Simulation summary

compound  case  theory  E_vac(with adsorbate) − E_vac(without adsorbate) [eV]
α-cristobalite SiO2(101) with 4.9 single silanols per nm²  intact adsorbed AsEt3, coverage 0.61 per nm²  r2SCAN on r2SCAN+rVV10 geometries  -0.42